According to DFT-HSE06, LaGaAs₂ (Pnma) has a theoretical least direct gap of 0.67 eV, a theoretical band gap with spin-orbit coupling of 0.51 eV, a density of 5.98 g/cm³ and an energy above competing phases of 166 meV/atom.
At the DFT-HSE06 level, Ba₂HfTiS₆ (P3m1) shows a theoretical least direct gap of 0.47 eV and a theoretical band gap with spin-orbit coupling of 0.48 eV.
According to DFT-HSE06, SrTa2O6 (Pbcn) has a theoretical least direct gap of 6.01 eV. As measured, SrTa2O6 (orthorhombic, Pnma) has a band gap of 4.4 eV.
At the DFT-r2SCAN level, Zr₂N₂Po (P2₁/c) shows a theoretical least direct gap of 0.76 eV.